Calculated properties

Formula & Space group & System & Method & Remark & Result \\
\hline
LiCu$_7$O$_4$ & No. 12 & - & r²SCAN & - & mean distance from the Li site to its 2 nearest neighbours 1.805 Å \\
Fe$_5$Pt$_6$Pd & No. 65 & magnetic moments reversed on every other (100) plane & GGA-PBEsol & - & density of states within about 0.4 eV of the Fermi level 1.346 states/eV per atom; largest spin moment on one atom 2.935 μB; energy relative to the ferromagnetic start 173.0 meV per Fe atom \\
CoRu$_2$ & No. 63 & - & GGA-PBEsol & - & volume 12 Å³ per atom \\
ScZn$_2$SbO$_6$ & No. 146 & - & GGA-PBEsol & - & static dielectric constant 19 \\
Mg2Hf2SbAs & Cmcm & +0.5% biaxial strain in the (001) plane & HSE06 & - & density of states within about 0.4 eV of the Fermi level 0.362 states/eV per atom; energy relative to the unstrained cell 0.647 meV/atom; mean in-plane stress, positive in tension 0.959 GPa \\
Cs$_2$N$_3$I & No. 127 & - & SevenNet-0 (machine-learned potential) & - & bulk modulus 9 GPa \\
Li$_2$SnTe$_3$ & No. 44 & - & PET-OMAD-S+D3(BJ) (machine-learned potential) & - & formation energy -0.5 eV per atom \\
HfZrS$_2$Te$_2$ & - & ultrathin sheet, ε$_{yy}$ = +1.5%, other strain components zero, y in-plane and ⊥ shortest lattice vector & r²SCAN & - & energy relative to the unstrained cell 1.821 meV/atom; uniaxial stress, positive in tension 0.989 N/m \\
ScSb$_2$ & No. 129 & - & GGA-PBEsol & - & elastic constant C33 130.6 GPa; elastic constant C44 13.61 GPa; highest zone-centre vibration of the computed cell 219.1 cm⁻¹; Poisson's ratio (Hill average) 0.330; longitudinal speed of sound in a polycrystal 4.069 km/s; transverse speed of sound in a polycrystal 2.051 km/s \\
Nb$_2$MoAl$_{12}$ & No. 8 & - & GGA-PBEsol & - & formation energy -0.2 eV per atom \\
Ca2Ge3O8 & C2/m & - & HSE06 & - & theoretical smallest direct gap 5.407 eV \\
Zr4HfSiN2 & P-6m2 & - & r²SCAN & - & density of states within about 0.2 eV of the Fermi level 0.564 states/eV per atom; shear modulus (Hill average) 72.65 GPa; Young's modulus (Hill average) 188.4 GPa; elastic constant C11 247.4 GPa; elastic constant C12 111.0 GPa; elastic constant C13 95.67 GPa \\
BaCo2Ge & P63/mmc & at 1.5 GPa & GGA-PBEsol & - & volume 20 Å³ per atom \\
MnAg$_8$Cu$_2$ & No. 12 & - & HSE06 & doubtful: it includes the strain energy of another functional's geometry & formation energy 0.0 eV per atom \\
YCr$_2$AlO$_6$ & No. 146 & - & MACE-MPA-0+D3(BJ) (machine-learned potential) & - & lowest optical phonon at the zone centre (negative if imaginary) 160.3 cm⁻¹ \\
Ag$_3$AuHg$_2$O$_8$ & No. 2 & -1% strain applied along the [100] axis & HSE06 & - & volume 13 Å³ per atom \\